First-principles data

PtPdAgB (#160), V_B^{0} defect, 28-atom supercell, elemental reference states; HSE06 (remark: doubtful: it includes the strain energy of another functional's geometry); defect formation energy: 0.6 eV
ordered Mg0.25Cd0.625Zn0.125S (#8), Mg_i^{0} defect, 32-atom supercell, elemental reference states; PBEsol; defect formation energy: 1.5 eV